Computed values

[r²SCAN+rVV10 on rescaled r²SCAN geometries] AuAl2 intermetallic in Fm-3m, cubic, one F atom captured by the Al monovacancy, F 1-fold coordinated to Al, vacancy creation included, F from HF precursor giving off H2, Al removed to its elemental phase (remark: not checked against measurements): energy of solution ΔE_sol (ZPE not included) = 1.95 eV
[r²SCAN+rVV10 on r²SCAN geometries] added Co atom in a-CaMgSi2O6, q = +2 e, Fermi level in mid-gap, arithmetic mean over the global-minimum sites of the cells (remark: not checked against measurements; a learned potential made the glass): solution energy referenced to bulk Co = 0.93 eV, solution energy referenced to the isolated Co atom = -3.97 eV